## Sb$_2$Se$_2$Te, ultrathin sheet, in-plane ε$_{xx}$ = ε$_{yy}$ = -0.8%
PBE+D3(BJ) results
direction-averaged hole mass m$_h$ (harmonic mean): 0.395 mₑ

## CO2 (P3221), at 2.5 GPa
GLLB-SC results
remark: doubtful
direction-averaged hole mass m$_h$ (harmonic mean): 1.924 mₑ